Calculated properties

According to HSE06, the (W_Hf–Y_Hf) defect complex in monoclinic hafnia (charge 0, spin 1/2, about C1 symmetry, nucleus: Hf with 7 O at 2.04 to 2.33 Å, 3.42 Å from the atom with the most spin) (remark: hardly checked against measurements for such a metal; the isotropic part lacks core polarization) has a hafnium-177 hyperfine interaction tensor eigenvalue closest to zero of 6.26 MHz, an intermediate-magnitude principal value of the ¹⁷⁷Hf hyperfine tensor of 6.91 MHz and a largest-magnitude principal value of the ¹⁷⁷Hf hyperfine tensor of 8.90 MHz.

At the HSE06//r²SCAN+rVV10 level, the clean GaAs(110) surface after uptake of 3.0 Cl atoms/nm² (A = 1.35 nm² per surface cell) (remark: a rebuilt layer, which a real surface needn't reach; r2SCAN+rVV10 missed its lab check on level shifts) shows a highest occupied state of the slab's upper half relative to the vacuum level of -6.24 eV and a LUMO level of the upper half of the slab relative to vacuum of -4.45 eV.

According to HSE06, C on N's site next to O on N's site in Si2N2O in Cmc21 (charge +1, spin 1/2, about C1 symmetry) has a total spin population on the C atoms of 0.80 electrons, a total spin population on the N atoms of 0.09 electrons, a total spin population on the O atoms of 0.06 electrons and a total spin population on the Si atoms of 0.05 electrons.

According to r²SCAN+rVV10, Hf(NMe2)4 adsorbed on Ge(110), with one H on each top Ge atom (adsorbed as the whole molecule, 0.74 per square nanometre) has a net atoms-in-molecules (Bader) charge on the adsorbate of -0.01 e and a shift in the local vacuum level above the surface upon adsorption of -0.11 eV.

At the PBEsol level, Ti diffusion along the Σ3 (110) twist grain boundary in bcc Mo (remark: the same calculation in r2SCAN missed its lab check) shows an Ea along [1-12], with any defect formation energy included of 3.91 eV, an Ea along [1-1-1], with any defect formation energy included of 3.67 eV, an activation energy difference relative to bulk diffusion, along the easiest direction of -0.71 eV and an activation energy of the triple product sδD_gb minus that of bulk diffusion (easiest direction) of -0.56 eV.

According to r2SCAN, C_Si at an a-type edge threading dislocation in silicon carbide in P63mc, No. 186 (4H polytype, b = 1/3⟨11-20⟩, line direction [0001], slip plane (1-100), lowest-energy core found, defect spacing 10.1 Å along the line) has a dNN(C) at the dislocation core, q = 0 of 1.38 Å, a q_Löwdin(C) at the dislocation core, defect charge q = 0 of 0.08 e, a separation between the most favourable binding site and the centre of the dislocation core in charge state 0 of 2.5 Å and a ΔV/V (Voronoi) of its most favorable site in the clean core (q = 0) of 14.7 %.

According to r²SCAN+rVV10//rev-vdW-DF2, the reaction ScCp2Cl* → ScCpCl* + (Cp)* on Al/Sc-terminated Al3Sc(111) precovered with 5.4 C2H5 per nm² (2.03 nm² cell) (remark: the same calculation in rev-vdW-DF2 missed its lab check on clean surfaces' barriers; the layer rearranges into a higher form than its reference, and a lower one may exist; it binds differently on the clean surface; DFT didn't follow the whole path; the clean surface's value is doubtful) has an ETS(covered) − ETS(clean), both relative to the gas phase of 3.35 eV.

At the r²SCAN+rVV10 level, (Al, W):Hf0.5Zr0.5O2, antipolar orthorhombic Pbca, Al/(all cations) = 6.25%, W/(all cations) = 3.12% (zero stress, one Zr15Hf14Al2WO64 special quasirandom structure (SQS)) (remark: not checked against measurements) shows a shortest pseudocubic lattice parameter of 4.983 Å, an intermediate pseudocubic lattice parameter of 5.047 Å and a long-axis lattice parameter of the pseudocubic cell of 5.209 Å.